First-principles data

An isolated 1.17 nm thick (010) slab of nickel monosilicide in Pnma (slab of 7 atomic layers, ordered N adlayer (3.5 atoms/nm²) on the top surface) was studied in DFT (r2SCAN), where its density of states at the Fermi energy per conductor atom equals 0.261 states/(eV atom).
A random distribution of titanium vacancies in titanium disilicide in Cmcm (36% of Ti sites, equivalent to 12.1 per 100 total lattice sites) was studied in LDA on PBEsol geometries (remark: a cell changed shape, which a film might not allow), where its g(E_F), electronic density of states per atom at the Fermi level equals 0.40 states/(eV atom).
Randomly placed Al atoms on Ru sites in RuAl in Pm-3m (11.8 per 100 lattice sites, or 24% of the Ru sites) was studied in r²SCAN on PBEsol geometries, where its g(E_F), electronic density of states per atom at the Fermi level equals 0.31 states/(eV atom).
Within r²SCAN on rescaled PBEsol geometries, a freestanding 1.01-nm-diameter nanowire oriented along the [100] direction of platinum in Fm-3m (21 atoms in one repeat length) is found to have a g(E_F), electronic density of states per atom at the Fermi level of 1.57 states/(eV atom).
Within PBEsol on rescaled r²SCAN geometries, an isolated 2.28 nm thick (100) slab of rhodium metal in Fm-3m (12 ML thick) is found to have a g(E_F), electronic density of states per atom at the Fermi level of 1.41 states/(eV atom).
A freestanding 0.8-nm-diameter nanowire oriented along the [110] direction of niobium arsenide in I41md (Nb7As7 per period, 14 atoms in total) was studied in DFT (r2SCAN) (remark: partly reconstructed from the ideal cut; another spin state competes), where its g(E_F), electronic density of states per atom at the Fermi level equals 0.445 states/(eV atom).
amorphous Cu20Si80 (melt-quenched) was studied in r²SCAN on PBEsol geometries (remark: not fully relaxed; a learned potential made the glass), where its total DOS per atom at the Fermi energy equals 0.17 states/(eV atom).
Silicon atoms randomly occupying tungsten lattice sites in ditungsten nitride in I41/amd (5% of W sites, equivalent to 3.1 per 100 total lattice sites) was studied in DFT (PBEsol) (remark: many defects may have changed form on relaxing), where its g(E_F), electronic density of states per atom at the Fermi level equals 0.48 states/(eV atom).
A freestanding 0.48-nm-diameter nanowire oriented along the [110] direction of gold in Fm-3m (3 atoms in one repeat length) was studied in PBEsol on rescaled r²SCAN geometries, where its g(E_F), electronic density of states per atom at the Fermi level equals 0.547 states/(eV atom).
Within PBEsol + non-self-consistent spin-orbit coupling on rescaled r²SCAN geometries, a free-standing 1.78 nm thick (111) film of Ir in Fm-3m (8 atomic layers, with 7.8 F atoms/nm² adsorbed in an ordered layer on the top face) is found to have a density of states at the Fermi energy per conductor atom of 0.947 states/(eV atom).
Within DFT (PBEsol), a random distribution of interstitial oxygen in tungsten disilicide in I4/mmm (c = 12.2/100 per lattice site) is found to have a g(E_F), electronic density of states per atom at the Fermi level of 0.17 states/(eV atom).
An isolated 0.44 nm thick (100) slab of Ru2Si in Pnma (10 atomic planes, both surfaces ending in Ru 0.18 Å above the adjacent Si plane as cut) was studied in DFT (r2SCAN) (remark: magnetic here, unlike the bulk, perhaps spuriously; functionals differ widely on its moments; a lower magnetic state may have been missed), where its g(E_F), electronic density of states per atom at the Fermi level equals 0.674 states/(eV atom).
Within DFT (PBEsol), randomly placed Al atoms on W sites in W in Im-3m (6.0 per 100 lattice sites) is found to have a g(E_F), electronic density of states per atom at the Fermi level of 0.42 states/(eV atom).
Within PBEsol + non-self-consistent spin-orbit coupling on rescaled r²SCAN geometries, an isolated 0.75 nm thick (111) slab of Mo3Al in Pm-3n (11 atomic layers, symmetric Al termination) is found to have a g(E_F), electronic density of states per atom at the Fermi level of 0.838 states/(eV atom).
Within PBEsol + non-self-consistent spin-orbit coupling on rescaled r²SCAN geometries, a free-standing 1.56 nm diameter [111] nanowire of IrAl in Pm-3m (74 atoms per repeat, as Al37Ir37) is found to have a g(E_F), electronic density of states per atom at the Fermi level of 0.513 states/(eV atom).
Within RPBE on rescaled r²SCAN geometries, a freestanding 1.2-nm-diameter nanowire oriented along the [100] direction of cobalt disilicide in Fm-3m (Co16Si32 per period, 48 atoms in total) (remark: functionals differ widely on its moments; its moments gain little, and may vanish with more k-points) is found to have a g(E_F), electronic density of states per atom at the Fermi level of 0.397 states/(eV atom).
Within PBEsol on rescaled r²SCAN geometries, a freestanding 1.73-nm-diameter nanowire oriented along the [111] direction of tantalum in Im-3m (37 atoms in one repeat length) (remark: functionals differ widely on its moments; its moments gain little, and may vanish with more k-points) is found to have a g(E_F), electronic density of states per atom at the Fermi level of 0.941 states/(eV atom).
An isolated 1.12 nm thick (110) slab of molybdenum in Im-3m (5 ML thick) was studied in PBEsol + non-self-consistent spin-orbit coupling on rescaled r²SCAN geometries, where its g(E_F), electronic density of states per atom at the Fermi level equals 0.737 states/(eV atom).
Within DFT (r2SCAN), a freestanding 0.78-nm-diameter nanowire oriented along the [110] direction of scandium trialuminide in Pm-3m (Al12Sc4 per period, 16 atoms in total) (remark: magnetic here, unlike the bulk, perhaps spuriously; functionals differ widely on its moments; its moments gain little, and may vanish with more k-points) is found to have a g(E_F), electronic density of states per atom at the Fermi level of 0.533 states/(eV atom).
A free-standing 3.98 nm thick (0001) film of MoP in P-6m2 (25 atomic layers, both faces Mo-terminated) was studied in DFT (r2SCAN), where its g(E_F), electronic density of states per atom at the Fermi level equals 0.431 states/(eV atom).
An isolated 0.7 nm thick (10-10) slab of ruthenium in P63/mmc (6-layer slab, Ru-terminated on both sides with an as-cut outer interlayer spacing of 0.78 Å, ordered O adlayer on the top surface at 8.7 atoms/nm²) was studied in RPBE on rescaled r²SCAN geometries (remark: functionals differ widely on its moments), where its density of states at the Fermi energy per conductor atom equals 1.50 states/(eV atom).
Within r²SCAN on PBEsol geometries, iridium atoms randomly occupying silicon lattice sites in iridium monosilicide in Pnma (6% of Si sites, equivalent to 3.0 per 100 total lattice sites) (remark: a cell changed shape, which a film might not allow) is found to have a g(E_F), electronic density of states per atom at the Fermi level of 0.35 states/(eV atom).
A freestanding 0.6-nm-diameter nanowire oriented along the [110] direction of tantalum arsenide in I41md (Ta4As4 per period, 8 atoms in total) was studied in DFT (r2SCAN) (remark: partly reconstructed from the ideal cut), where its g(E_F), electronic density of states per atom at the Fermi level equals 0.300 states/(eV atom).
A freestanding 1.09-nm-diameter nanowire oriented along the [111] direction of PtAl in P213 (Al27Pt27 per period, 54 atoms in total) was studied in PBEsol on rescaled r²SCAN geometries (remark: partly reconstructed from the ideal cut), where its g(E_F), electronic density of states per atom at the Fermi level equals 0.478 states/(eV atom).
A random distribution of interstitial nitrogen in nickel disilicide in Fm-3m (c = 5.8/100 per lattice site) was studied in r²SCAN on PBEsol geometries (remark: not fully relaxed), where its g(E_F), electronic density of states per atom at the Fermi level equals 0.23 states/(eV atom).
Within DFT (PBEsol), antisite disorder in VSi2 in P6222 (long-range order parameter 0.50, where 1 is ordered and 0 random) (remark: the lattice partly rebuilt itself on relaxing; a cell changed shape, which a film might not allow) is found to have a g(E_F), electronic density of states per atom at the Fermi level of 0.54 states/(eV atom) and a ΔE per atom with respect to the ideal crystal of 0.354 eV/atom.
Oxygen atoms randomly occupying carbon lattice sites in tungsten carbide in P-6m2 (12% of C sites, equivalent to 5.9 per 100 total lattice sites) was studied in r²SCAN on PBEsol geometries, where its g(E_F), electronic density of states per atom at the Fermi level equals 0.22 states/(eV atom).
Within RPBE on rescaled r²SCAN geometries, a freestanding 0.59-nm-diameter nanowire oriented along the [111] direction of aluminum in Fm-3m (12 atoms in one repeat length) (remark: partly reconstructed from the ideal cut) is found to have a Fermi-level density of states D(E_F) after broadening (E_F lying in the energy gap) of 0.0070 states/(eV atom).
Randomly placed Al atoms on Hf sites in HfN in Fm-3m (5.8 per 100 lattice sites, or 12% of the Hf sites) was studied in r²SCAN on PBEsol geometries, where its g(E_F), electronic density of states per atom at the Fermi level equals 0.27 states/(eV atom).
An isolated 1.71 nm thick (001) slab of tantalum phosphide in I41md (12 atomic planes, top and bottom surfaces differ, upper one terminated by Ta) was studied in RPBE on rescaled r²SCAN geometries (remark: functionals differ widely on its moments), where its g(E_F), electronic density of states per atom at the Fermi level equals 0.377 states/(eV atom).
A freestanding 0.49-nm-diameter nanowire oriented along the [110] direction of titanium nitride in Fm-3m (Ti3N3 per period, 6 atoms in total) was studied in DFT (r2SCAN) (remark: magnetic here, unlike the bulk, perhaps spuriously), where its g(E_F), electronic density of states per atom at the Fermi level equals 0.528 states/(eV atom).
Within PBEsol on rescaled r²SCAN geometries, an isolated 1.07 nm thick (100) slab of copper in Fm-3m (6 ML thick) is found to have a g(E_F), electronic density of states per atom at the Fermi level of 0.310 states/(eV atom).